DFT results

* Ti (#194), Rh on Ti's site at the I2 stacking fault on (0001): r²SCAN (remark: this method probably overstates the magnetism) distance from Rh to its nearest atom (on the site nearest the fault plane) 2.831 Å, distance from Rh to its nearest atom (far from the fault) 2.754 Å, relaxation volume (far from the fault) -5.9 Å³
* bare Ru(0001), 2,2,6,6-tetramethyl-3,5-heptanedione (enol) adsorbed, 1.57 nm² cell, gas at 10 Pa: transition-state theory on rev-vdW-DF2//r²SCAN+rVV10 (remark: this method missed its lab check on desorption) log10 of the equilibrium fractional coverage by the intact molecule, ignoring reactions (250 °C) 0.0
* the gas-phase dissociative electron attachment e⁻ + GaMe2Br → GaMeBr⁻ + CH3: PBE0-D3(BJ)//ωB97X-D3(BJ) (remark: not checked against measurements) thermochemical threshold energy at 0 K 1.20 eV
* amorphous oxide with a metal composition of In:Ga:Zn = 1:3:2, Zn atom (bonded to 4 O; 3.89 Å from the defect) at an O vacancy holding one H (charge -1; as H on metal; the missing O was bonded to 1 In, 1 Ga and 1 Zn; nearest metals Zn at 1.5 Å, Ga at 1.6 Å, In at 2.4 Å, Ga at 3.1 Å and Zn at 3.3 Å): LAK on r²SCAN geometries (remark: such values missed their lab check; a learned potential made the glass; the structure isn't a minimum in HSE06; metals trap two of the electrons, and in HSE06 such forms are almost never as stable as charge +1) quadrupole coupling C_Q of ⁶⁷Zn 20.5 MHz
* gas-phase EI fragmentation pathway Ti(O)H + e⁻ → TiO + H⁺ + 2e⁻: ωB97M-V//ωB97X-D3(BJ) (remark: not checked against measurements) thermochemical threshold energy at 0 K 16.12 eV
* clean tungsten (110) surface, reaction HfCp(OMe)3 → C8H13HfO3* + H* (by C-H scission; HfCp(OMe)3 = (cyclopentadienyl)trimethoxohafnium) at a full inhibitor layer of aniline (bound by aniline → C6H6N* + ½ H2; 2.0 per nm²), less one molecule per cell,, at a gas pressure of 10 Pa, in a 1.48 nm² simulation cell: transition-state theory on optB88-vdW//r²SCAN+rVV10 (remark: not checked against measurements; with estimated vibrations) log10 of the net rate per site in s⁻¹, ignoring competing reactions (150 °C) 4.0, log10 of the net rate per site in s⁻¹, ignoring competing reactions (250 °C) 4.1, log10 of the net rate per site in s⁻¹, ignoring competing reactions (350 °C) 4.1
* wurtzite AlN (P63mc), Al on N's site, charge -1, spin 1/2, about Cs symmetry, nucleus: Al with 3 N at 1.89 to 1.90 Å and 1 Al at 2.25 Å, 2.25 Å from the atom with the most spin: r²SCAN on HSE06 geometries (remark: the isotropic part lacks core polarization) isotropic ²⁷Al hyperfine coupling a -27.4 MHz, axial ²⁷Al hyperfine coupling b (A∥ = a + 2b) -1.25 MHz
* polar orthorhombic (Pca21) ZrO2 with C on 6.25% of the cation sites, stress-free, one quasi-random Zr30C2O64 cell, uniform polarization reversal with oxygen crossing the cation planes, through Pbcm: HSE06 on r²SCAN+rVV10 geometries (remark: not checked against measurements) switching barrier 221.3 meV per formula unit